Simulation summary

A sheet of MnS4Sn (#10) (2-layer) was studied in r2SCAN+rVV10, where its ionisation energy equals 6.4 eV. Cd2PoS (#122) was studied in PBEsol, where its E_form equals -0.4 eV atom⁻¹. Neutral Co on the Nb site (next to 12 Co, 3 Nb and 1 Ta) in ordered Ta0.25Nb0.75Co2 (#156) (36-site supercell, all Δμ = 0 relative to the elemental phases) was studied in PBEsol, where its formation energy E_f equals 0.5 eV. The (100) surface of CdSnO3 (Pnma) (11.2 Å film) was studied in WC, where its conduction band minimum below the vacuum level equals 5.5 eV. Within r2SCAN, the AsB5P2Sb2 (100) surface (#5) (d_slab = 7.7 Å) is found to have a surface energy γ of 1.9 J m-2. Al substituting for Ga (next to 3 Pd, 2 Pt and 6 Ti) in Ti2PtPdGa2 (P-6m2) (1 in 12) was studied in r2SCAN+SOC, where its average DOS within approximately ±0.4 eV of the Fermi level equals 0.636 states/eV per atom. Within SOGGA, Pt at the Co position in Al6CoRh2Ru3 (#65) (1 of 4 replaced) is found to have a substitution energy E_sub of -1.3 eV. Within r2SCAN, W at the Pt position in Cr3Si-type PtV3 (1 of 8 replaced) is found to have an average DOS within approximately ±0.4 eV of the Fermi level of 1.026 states/eV per atom.